Simulation summary

B3LYP-D4/C-PCM with no outer waters run on [Sr(NO3)(H2O)8]⁺ in aqueous solution, capped square antiprismatic, singlet, ligand bound by 1 O; ligand, in any protonation state: nitrate finished: bond length from Sr to the ligand's O = 2.745 Å, shortest bond length from Sr to water = 2.636 Å, longest bond length from Sr to water = 2.692 Å
LDA run on cobalt at the Σ5 [001](210) symmetrical tilt grain boundary in fcc iridium, substituting for Ir, 1.21 solute atoms per nm² finished: magnetic moment of the Co solute = 1.21 μB
HSE06 ΔSCF on r2SCAN+rVV10 geometries run on am-Al2O3 with a surface OH concentration of 7.2 per nm², C atom (bonded to 3 H and Si; one of 3 alike) of intact adsorbed SiMe3(OEt), coverage 0.90 per nm² (remark: its lab check passed, but had no case like this; one small patch, and a learned potential made the glass; the surface is metastable, as it has a lower form) finished: core-level C 1s binding energy (from the vacuum level of the adsorbate-free surface, calibrated to one measured line) = 289.85 eV
r2SCAN + Boltzmann transport with a constant mean free path run on Au2HfAl (Fm-3m), r2SCAN structure (remark: this method missed its lab check; the lattice has imaginary phonons at 295 K in one or more functionals) finished: apparent carrier density from the size of the mean Hall coefficient at 295 K = 1.71 ×10²² cm⁻³, Hall mobility at 295 K per nm of mean free path = 2.68 cm²/(V s)
transition-state theory on r2SCAN+rVV10 run on methylated a-SiO2 representing SiOCH, with surface densities of 2.8 nm⁻² for Si-CH3 and 1.4 nm⁻² for OH, (dimethylamino)dimethyl(3,3,3-trifluoropropyl)silane adsorbed, 1.45 nm² cell (remark: not checked against measurements; one patch of a glass that a learned potential made; the slab may have a lower form) finished: Arrhenius activation energy of molecular desorption (250 °C) = 0.84 eV, log10 of the prefactor of molecular desorption in s⁻¹ (250 °C) = 18.8, log10 of the rate constant of molecular desorption in s⁻¹ (150 °C) = 8.9, log10 of the rate constant of molecular desorption in s⁻¹ (250 °C) = 10.8, log10 of the rate constant of molecular desorption in s⁻¹ (350 °C) = 12.1, log10 of the rate constant of molecular desorption in s⁻¹ (450 °C) = 13.0
r2SCAN+rVV10 run on (0001)-oriented wurtzite-type Al0.75Sc0.25N between Co(0001) electrodes at zero bias, 8 cation planes thick, ordered alloy with zigzag chains of the rarer cation, hcp Co strained to fit the film, abrupt single-domain model (remark: the same calculation in HSE06 missed its lab check; an electrode reconstructed) finished: electron barrier (interface that the polarization points away from) = 1.98 eV, electron barrier (interface that the polarization points toward) = 2.33 eV, hole barrier (interface that the polarization points away from) = 2.16 eV, hole barrier (interface that the polarization points toward) = 1.82 eV
LAK on r2SCAN geometries run on amorphous In-Ga-O with In:Ga = 2:1, O atom (bonded to 3 In; 3.01 Å from the defect) at an O vacancy holding one H (charge -1; as H on metal; the missing O was bonded to 3 In and 1 Ga; nearest metals In at 1.7 Å, Ga at 2.2 Å, In at 2.2 Å, Ga at 2.5 Å and Ga at 3.5 Å) (remark: such values missed their lab check; a learned potential made the glass; metals trap two of the electrons, and in HSE06 such forms are almost never as stable as charge +1) finished: quadrupole coupling C_Q of ¹⁷O = 3.29 MHz
r2SCAN+rVV10 run on glassy HfF4, reaction Hf(NMe2)* + 3 F* → Hf vacancy + HfF3(NMe2)(g) at a top Hf atom (originally bonded to 6 F), 1.39 nm² cell (remark: not checked against measurements; one site of one small amorphous model) finished: desorption energy of the etch product = 3.32 eV
r2SCAN+rVV10 run on clean ruthenium (0001) surface, reaction [C5H14NSi]* + HfI4 → I* + [C5H14NSi]HfI3* at a full inhibitor layer of (dimethylamino)trimethylsilane (bound by SiMe3(NMe2) → SiC5H14N* + ½ H2; 1.9 per nm²), 1.57 nm² cell (remark: an unconfirmed saddle) finished: Bader charge of the reacting Ru atom at the transition state = -0.04 e, Bader charge of the reacting N atom at the transition state = -1.50 e, Bader charge of the reacting Hf atom at the transition state = 2.00 e, Bader charge of the reacting I atom at the transition state = -0.45 e
rev-vdW-DF2 run on AlN(10-10) passivated with one NH2 group on every outermost Al and one H atom on every outermost N, band of the antisymmetric N-H stretch of weakly hydrogen-bonded NH2 bonded to Al (one mode per cell) at the reacting site after the step N-H* + Hf(NMe2)4 → N-Hf(NMe2)3* + HNMe2, 0.9 nm² cell (remark: the product may have lower forms) finished: harmonic wavenumber = 3455 cm-1
LAK on r2SCAN geometries run on amorphous In-Ga-Zn oxide (In:Ga:Zn = 1:1:4), Zn atom (bonded to 4 O; 2.53 Å from the defect) at an O vacancy holding one H (charge +1; as H on metal; the missing O was bonded to 1 In and 3 Zn; nearest metals Zn at 1.7 Å, Zn at 1.9 Å, In at 2.2 Å, Zn at 2.5 Å and Ga at 3.6 Å) (remark: such values missed their lab check; a learned potential made the glass) finished: quadrupole coupling C_Q of ⁶⁷Zn = 26.8 MHz
ωB97M-V//PBE0-D3(BJ) run on the gas-phase reaction GeMe(OMe)3 → Ge(OMe)3 + Me finished: bond dissociation enthalpy at 298 K = 338.6 kJ/mol, Gibbs energy of reaction at 298 K and 1 bar = 292 kJ/mol, Gibbs energy of reaction at 500 K and 1 bar = 260 kJ/mol, Gibbs energy of reaction at 700 K and 1 bar = 228 kJ/mol
r2SCAN+rVV10//rev-vdW-DF2 run on Al(CH3CH(CH2)CH3)2F* → Al(CH3CH(CH2)CH3)F* + CH3CH(CH2)CH3* on the Al/Co-terminated CoAl(110) surface (remark: the same calculation in rev-vdW-DF2 missed its lab check; an earlier saddle may be higher; no saddle was found on the path; the slab's lower magnetic state isn't used; the top lies below the separated reactants or products) finished: energy of the proposed path's top above the adsorbed reactant = -0.10 eV, energy of the proposed path's top relative to the gas-phase reactant = -2.34 eV
PBE0-D3(BJ)//ωB97X-D3(BJ) run on addition reaction MoO2I2 + SiH2Cl2 → MoO(SiH2ClO)ClI2 in the gas phase (remark: not checked against measurements) finished: reaction enthalpy at 298 K = -20.1 kJ/mol
transition-state theory with Eckart tunneling on ωB97M-V//ωB97X-D3(BJ) run on the gas-phase reaction SiCl3(CH2CH2CH3) + HOSiH2OSiH2OH → SiCl2(CH2CH2CH3)(OSiH2OSiH2OH) + HCl, second reactant: a molecular model of a pair of neighbouring silanols; surface modeled: silica (remark: not checked against measurements; a proton relay through the neighboring OH wasn't searched, and can be far lower; part of the path wasn't followed, so the barrier may be higher) finished: log10 of the rate constant in cm³ molecule⁻¹ s⁻¹ (100 °C, high-pressure limit) = -24.3, log10 of the rate constant in cm³ molecule⁻¹ s⁻¹ (200 °C, high-pressure limit) = -22.7, log10 of the rate constant in cm³ molecule⁻¹ s⁻¹ (300 °C, high-pressure limit) = -21.6, log10 of the rate constant in cm³ molecule⁻¹ s⁻¹ (400 °C, high-pressure limit) = -20.9
HSE06-D3//r2SCAN+rVV10 run on adsorbed SiH4 on a bare monoclinic HfO2 (001) surface, coverage 0.95 per nm², reacted: split into SiH3 (on Hf and O) and H (on Hf), 1 Si-H bond opened (remark: not checked against measurements; the surface is metastable, as it has a lower form; other products may be lower) finished: reactive adsorption energy from the gas (negative if exothermic) = -2.14 eV
r2SCAN+rVV10//rev-vdW-DF2 run on adsorbed Al(CH3)2 on the aluminum-terminated (001) surface of θ-phase CuAl2 precovered by 10.9 nitrogen atoms per square nanometer, 1.46 nm² cell (remark: the same calculation in rev-vdW-DF2 missed its lab check on clean surfaces; the surface itself rearranges; may include a further rebuilding of the surface) finished: formation energy (against Al(s), CH4(g) and H2(g)) = 0.21 eV, change in adsorption energy from the clean surface (positive if weaker) = -0.54 eV
r2SCAN with HSE06 band edges run on trigonal YOF, Mo in an interstitial position, in the growth that favours it most, with chemical potentials relative to the elements of 0 eV for Mo (remark: a lower state may be missing; not checked against measurements) finished: formation energy with Fermi level at valence band top (charge +2) = -2.35 eV, formation energy with Fermi level at valence band top (charge +1) = 1.65 eV, formation energy with Fermi level at valence band top (charge 0) = 7.09 eV, formation energy with Fermi level in mid gap = 4.28 eV
r2SCAN run on InGaZnO4 in the amorphous phase, In atom (bonded to 4 O; to 5 O without the defect; 2.97 Å from the defect) at interstitial H (charge +1; as a hydroxyl; nearest metals Zn at 2.2 Å, Zn at 2.4 Å, Zn at 2.7 Å, In at 2.7 Å and In at 2.9 Å) (remark: not checked against measurements; a learned potential made the glass; without the cell's charged background, about 0.2 eV higher per unit of positive charge; with the core hole its sign may differ) finished: initial-state In 1s binding-energy shift (relative to its element's mean in the defect-free film) = -0.27 eV, initial-state In 1s binding-energy shift (relative to the same atom without the defect) = 0.06 eV
PBE0-D3(BJ)//ωB97X-D3(BJ) run on gaseous SeMe2, name: dimethylselenium (remark: not checked against measurements) finished: adiabatic ionization energy = 8.15 eV
transition-state theory on ωB97M-V//PBE0-D3(BJ) run on the gas-phase reaction AlH2(OMe) → AlH3 + HCHO (remark: not checked against measurements; the saddle lies below the separated products) finished: log10 of the high-pressure rate constant in s⁻¹ (200 °C) = -7.8, log10 of the high-pressure rate constant in s⁻¹ (300 °C) = -3.8, log10 of the high-pressure rate constant in s⁻¹ (400 °C) = -1.2
r2SCAN+rVV10 run on vacancy-compensated Ca-doped Pca2₁ ZrO2, Ca on 3.12% of cation sites and vacancies on 1.56% of O sites, (111) film at -1% biaxial strain, one quasi-random Zr31CaO63 cell finished: effective coordination number of Ca = 6.0, mean bond length of Ca = 2.292 Å, effective coordination number of Zr = 6.7, mean bond length of Zr = 2.137 Å, effective coordination number of O = 3.4, mean bond length of O = 2.138 Å
optB88-vdW//r2SCAN+rVV10 run on bare TiN(100), reaction Ru(tmm)(CO)3 → Ru(tmm)(CO)2* + CO* (Ru(tmm)(CO)3 = tricarbonyl(trimethylenemethane)ruthenium) at a full inhibitor layer of hexanethiol (bound by HexSH → C6H13S* + ½ H2; 5.6 per nm²), less one molecule per cell,, 1.78 nm² cell (remark: not checked against measurements) finished: reaction energy (from the separated reactants to the adsorbed products) = 1.47 eV
DD-RSH-CAM run on rutile TiO2 (No. 136), Ir substituting for Ti (remark: spin-orbit coupling matters here, and is left out; less sure for a partly filled d or f shell) finished: transition level above valence band (+3/+2) = 0.68 eV, transition level below conduction band (+3/+2) = 3.40 eV, transition level above valence band (+2/+1) = 1.21 eV, transition level below conduction band (+2/+1) = 2.86 eV, transition level above valence band (+1/0) = 1.75 eV, transition level below conduction band (+1/0) = 2.33 eV
ωB97M-V//ωB97X-D3(BJ) run on gas-phase dissociation AsH2(OMe)⁻ → AsH(OMe)⁻ + H (remark: not checked against measurements; the ion is at best metastable) finished: dissociation energy at 0 K = 1.53 eV
rev-vdW-DF2 run on the reaction C2H4* → CH2CH* + H* on Co/Si-terminated CoSi(100) (remark: not checked against measurements) finished: reaction energy (each species adsorbed separately) = 0.14 eV
r2SCAN run on β-Ga2O3 (No. 12), interstitial Ga, net spin 0 μB at charge +3 and 1 μB at charge +2 (remark: one charge is never the lowest (negative U); such energies were too low in their lab check) finished: vertical photoionization energy (electron release from charge +2) = 1.75 eV
r2SCAN run on NiAl (No. 221), Ni vacancy at an APB lying on the (110) plane, with a shift of 1/2[1-11], after sliding sideways from the ideal structure finished: relaxation volume (far from the fault) = -2.9 Å³
LDA on rescaled PBEsol geometries run on Ag (Fm-3m), (557) surface, unreconstructed, vicinal to (111) (remark: not checked against measurements) finished: work function = 4.8 eV [observed: Ag (Fm-3m): work function 4.3 eV (approximate)]
RPBE//rev-vdW-DF2 run on the reaction TiCl* → Ti* + Cl* on Al-terminated Al3Ti(110) (remark: this method puts whole depositions too far uphill) finished: reaction energy (each species adsorbed separately) = 1.07 eV
ωB97M-V without VV10//ωB97X-D3(BJ) run on gaseous Al(CF3)2, name: bis(trifluoromethyl)aluminium finished: dipole moment = 3.04 D
CCSD(T)//ωB97X-D3(BJ) run on FeH⁺ formation from gas-phase FeH2 (e⁻ + FeH2 → FeH⁺ + H + 2e⁻) (remark: not checked against measurements) finished: thermochemical threshold energy at 0 K = 10.40 eV